First-principles data

wet-etch step in which aqueous OH⁻ breaks the In-As bond of the InAs cluster model In(OH)2(H2O)-AsH2, 6 further explicit waters, etchant at 1 mol/L, hydrolysis
functional: LC-ωPBE-D3(BJ)/SMD//B3LYP-D4
remark: this method missed its lab check; the change with temperature is unreliable; the metal has fewer neighbors than in many solids, so may react far more easily than its film; the metal may hold too few waters; ωB97M-V's barriers on metals are below measured ones
log10 k (Eyring, per bond, k in s⁻¹, 80 °C, 1 M etchant): -2.0

HCl-assisted aqueous H2O2 oxidation of Si-H in the Si(OSiH3)2(SiH3)-H model cluster of native silicon oxide, 3 further explicit waters, etchant at 1 mol/L, its parts already together, one-step oxidation
functional: ωB97M-V/C-PCM//B3LYP-D4
remark: this method missed its lab check; the change with temperature is unreliable
log10 of the pseudo-first-order Eyring rate constant per bond in s⁻¹ at 80 °C and 1 mol/L preassociated etchant: -8.4

HF2⁻-induced splitting of the Si–N bond of the water-solvated silicon nitride cluster Si(OH)3-NHSiH3, 2 further explicit waters, etchant at 1 mol/L, associative path
functional: r2SCAN-D4/SMD//B3LYP-D4
remark: this method missed its lab check; the change with temperature is unreliable; ωB97M-V's Si-N barriers are far below those from measured etch rates
log10 k (Eyring, per bond, k in s⁻¹, 80 °C, 1 M etchant): 5.0

the aqueous cleavage of the Si-O bond of Si(GeH3)3-OH (a cluster model of SiGe) by water (helped by H3PO4), 3 further explicit waters, etchant at 1 mol/L, associative path
functional: PBE0-D3(BJ)/SMD//B3LYP-D4
remark: this method missed its lab check; the change with temperature is unreliable
log10 k (Eyring, per bond, k in s⁻¹, 80 °C, 1 M etchant): -0.6
log10 k (Eyring, per bond, k in s⁻¹, 160 °C, 1 M etchant): -0.1

bond-breaking attack by aqueous H2O2, whose O–O bond stays intact, on the Al–O bond of the Al-silicate model cluster Al(OH)2(H2O)–OSi(OH)3, 3 further explicit waters, etchant at 1 mol/L, a path on which the metal first binds the new group
functional: LC-ωPBE-D3(BJ)/SMD//B3LYP-D4
remark: this method missed its lab check; the change with temperature is unreliable; the metal has fewer neighbors than in many solids, so may react far more easily than its film; the metal may hold too few waters; ωB97M-V's barriers on metals are below measured ones; forms with a further bridge, which can be much lower, were left out
log10 k (Eyring, per bond, k in s⁻¹, 80 °C, 1 M etchant): 4.5

Si-Si cleavage reaction between F⁻(aq) and the SiF3-SiH2F cluster model of silicon, 3 further explicit waters, etchant at 1 mol/L, associative path
functional: DLPNO-CCSD(T)/CBS//B3LYP-D4 plus ωB97M-V/SMD solvation
remark: this method missed its lab check; the change with temperature is unreliable; rough, as its top isn't a saddle
log10 k (Eyring, per bond, k in s⁻¹, 80 °C, 1 M etchant): 0.5

Si(OH)3-SiH2F + CH3CO3H reaction (aqueous Si-Si oxidation, cluster model of Si), 3 further explicit waters, etchant at 1 mol/L, multistep oxidation
functional: LC-ωPBE-D3(BJ)/SMD//B3LYP-D4
remark: this method missed its lab check; the change with temperature is unreliable; a lower path may exist
log10 k (Eyring, per bond, k in s⁻¹, 80 °C, 1 M etchant): 0.5

the aqueous cleavage of the Si-C bond of Si(OH)3-CH3 (a cluster model of a low-k organosilicate) by HF2⁻, 2 further explicit waters, etchant at 1 mol/L, associative path
functional: r2SCAN-D4/SMD//B3LYP-D4
remark: this method missed its lab check; the change with temperature is unreliable
log10 k (Eyring, per bond, k in s⁻¹, 80 °C, 1 M etchant): -9.0